| Formula | Space group | Case | Theory | Remark | Formation energy [eV] |
|---|---|---|---|---|---|
| β-gallium(II) sulfide | - | neutral S antisite on the Ga site, S-rich limit, 32-atom supercell | r2SCAN+rVV10 | doubtful: it includes the strain energy of another functional's geometry | 1.17 |
| NbW3Se8 | P-6m2 | neutral vacancy on the W sublattice (site 2 of 2), 36-atom supercell, elemental reference states | rVV10 | - | 4.18 |
| Si3C | P3m1 | neutral O interstitial defect, Si-rich limit, 36-atom supercell | DFT-PBEsol | doubtful | -2.95 |
| ScGe2SbTe5 | P3m1 | neutral vacancy on the Te sublattice (next to 6 Ge), 36-atom supercell, elemental reference states | DFT-PBE | doubtful: it includes the strain energy of another functional's geometry | 2.31 |